Within DFT-PBEsol, rhombohedral La2SbSe [R-3m, #166] is found to have a density of electronic states g(E) within roughly 0.4 eV on either side of the Fermi level of 0.448 states/eV per atom.
trigonal BaIrAlO6 [P-31m, #162] was studied in vdW-DF, where its density of electronic states g(E) within roughly 0.4 eV on either side of the Fermi level equals 0.764 states/eV per atom and its highest spin magnetic moment among all atomic sites equals 0.023 Bohr magnetons.
trigonal IrNi3Ag6Al2 [P3m1, #156] (in the IrNi3Cu6Al2 lattice) was studied in DFT-HSE06, where its density of electronic states g(E) within roughly 0.4 eV on either side of the Fermi level equals 0.259 states/eV per atom.
Within MVS, WTiO4 [I41md] (+2.4% biaxial strain in the (001) plane, other dimensions held) (remark: doubtful: the average over energy may be far from the value at the Fermi level itself, and can even change the other way) is found to have a density of electronic states g(E) within roughly 0.4 eV on either side of the Fermi level of 0.514 states/eV per atom.
tetragonal Cu9Cd2Ge [P4/mmm, #123] was studied in WC, where its density of electronic states g(E) within roughly 0.4 eV on either side of the Fermi level equals 0.262 states/eV per atom.
Within rSCAN, hexagonal Ti2Se3Te [P-6m2, #187] (uniaxially strained by +2.4% along [0001], zero transverse strain) is found to have a density of electronic states g(E) within roughly 0.4 eV on either side of the Fermi level of 0.549 states/eV per atom.
triclinic Hg2GeSiAs4 [P1, #1] was studied in DFT-PBEsol, where its density of electronic states g(E) within roughly 0.4 eV on either side of the Fermi level equals 0.237 states/eV per atom and its energy relative to the I-4 ordering equals 72.12 meV per atom.
tetragonal CeAg2In [P42/mmc, #131] was studied in PBEsol+SOC, where its density of electronic states g(E) within roughly 0.4 eV on either side of the Fermi level equals 2.203 states/eV per atom, its highest spin magnetic moment among all atomic sites equals 0.909 Bohr magnetons, its maximum absolute m_orb over all atomic sites equals 0.714 Bohr magnetons and its energy relative to the Fm-3m ordering equals 229.1 meV per atom. Experiment gives CeAg2In (L2_1 (Heusler), Fm-3m) an ordered moment of 0.97 μB (for Ce, neutron diffraction).